{"formula": "Sc6Zr2O", "sg": "P-3m1", "case": "(10-11) surface", "xc": "DFT-r2SCAN", "surface energy [J/m²]": 1.4}
{"formula": "Ni2TaAl", "sg": "Fm-3m", "case": "(110) surface, no spin", "xc": "DFT-r2SCAN", "surface energy [J/m²]": 2.2}
{"formula": "Co16 Ge7 Nb6(110)", "sg": "Fm3̄m", "xc": "DFT-r2SCAN", "surface energy [J/m²]": 2.1}
{"formula": "T2-Nb₅SiB₂(001)", "xc": "DFT-r2SCAN", "surface energy [J/m²]": 2.7}
{"formula": "MnCo8", "sg": "I4/mmm", "case": "(211) surface", "xc": "DFT-r2SCAN", "surface energy [J/m²]": 2.6}
{"formula": "As4 Be1 Cd1 Pb2(112)", "sg": "I4̄2m", "xc": "r2SCAN+rVV10", "surface energy [J/m²]": 0.6}
{"formula": "Ge1 Mn1 Ni6(100)", "sg": "Fm3̄m", "xc": "DFT-r2SCAN", "surface energy [J/m²]": 2.3}
{"formula": "Cd2 Rh1 Th1(041)", "sg": "Cmcm", "xc": "DFT-r2SCAN", "surface energy [J/m²]": 1.3}
{"formula": "Ge1 In1 Te3(0001)", "sg": "R3̄", "xc": "DFT-r2SCAN", "surface energy [J/m²]": 0.0}
{"formula": "arsenopyrite-type rhodium diantimonide(111̄)", "xc": "DFT-r2SCAN", "surface energy [J/m²]": 1.2}
{"formula": "In1 Pt1 Y1(202̄1)", "sg": "P6̄2m", "xc": "DFT-r2SCAN", "surface energy [J/m²]": 1.2}
{"formula": "ZrFeCo", "sg": "Imma", "case": "(103) surface", "xc": "DFT-r2SCAN", "surface energy [J/m²]": 2.3}
{"formula": "Mn1 Pt5(131)", "sg": "Cmmm", "xc": "DFT-r2SCAN", "surface energy [J/m²]": 1.7}
{"formula": "Sb3 Te1 Y4(010)", "sg": "Pmmm", "xc": "DFT-PBEsol", "surface energy [J/m²]": 0.6}
{"formula": "TiV4W", "sg": "F-43m", "case": "(331) surface", "xc": "DFT-r2SCAN", "surface energy [J/m²]": 2.9}
{"formula": "Mn3FeGe2", "sg": "Amm2", "case": "(010) surface", "xc": "r2SCAN+rVV10", "surface energy [J/m²]": 1.5}
{"formula": "zinc-blende ZnPo(331)", "xc": "r2SCAN+rVV10", "remark": "may be polar", "surface energy [J/m²]": 0.5}
{"formula": "N4 Sc3 Ti1(201)", "sg": "Cmmm", "xc": "DFT-r2SCAN", "surface energy [J/m²]": 1.4}
{"formula": "monoclinic barium bismuthate(110)", "sg": "C2/m", "xc": "r2SCAN+rVV10", "surface energy [J/m²]": 0.8}
{"formula": "Cl1 Cu1 H3 N1(312)", "sg": "I2₁3", "xc": "DFT-r2SCAN", "surface energy [J/m²]": 0.1}
{"formula": "Li1 Nd2 O6 Os1(011)", "sg": "P2₁/c", "xc": "DFT-r2SCAN", "remark": "may be polar", "surface energy [J/m²]": 1.2}
{"formula": "Ni4 Pt1 Zr1(211)", "sg": "F4̄3m", "xc": "DFT-r2SCAN", "surface energy [J/m²]": 2.4}
{"formula": "In1 Nb1 S2(0001)", "sg": "P6̄m2", "xc": "r2SCAN+rVV10", "surface energy [J/m²]": 0.3}
{"formula": "In1 Ni4 Sc1(331)", "sg": "F4̄3m", "case": "spin-restricted", "xc": "r2SCAN+rVV10", "surface energy [J/m²]": 2.3}
{"formula": "BaY4Si5O17", "sg": "P21/m", "case": "(011) surface", "xc": "DFT-r2SCAN", "surface energy [J/m²]": 1.3}
{"formula": "Nb1 Sn1 Ti2(001)", "sg": "Cmcm", "xc": "DFT-PBEsol", "surface energy [J/m²]": 1.9}
{"formula": "Li2ZnSnSe4", "sg": "I-42m", "case": "(103) surface", "xc": "r2SCAN+rVV10", "surface energy [J/m²]": 0.6}
{"formula": "Cd1 Cu2 S3 Se1 Si1(001)", "sg": "Cm", "xc": "r2SCAN+rVV10", "remark": "may be polar", "surface energy [J/m²]": 1.2}
{"formula": "antimony pentachloride (SbCl₅)", "sg": "P6₃/mmc", "case": "(213̄1) slab", "xc": "r2SCAN+rVV10", "surface energy [J/m²]": 0.1}
{"formula": "Sb1 Sc1 Te1(101)", "sg": "Pnma", "xc": "r2SCAN+rVV10", "surface energy [J/m²]": 0.7}
{"formula": "As4 Ba3 Pt2 Zn2(011̄3)", "sg": "P3̄m1", "xc": "DFT-r2SCAN", "surface energy [J/m²]": 0.5}
{"formula": "Rh2TeO6", "sg": "Pnnm", "case": "(013) surface", "xc": "r2SCAN+U", "surface energy [J/m²]": 1.5}